{"formula": "BaBiHfO6Rb", "sg": "#216", "xc": "HSE", "calculated bandgap [eV]": 2.8}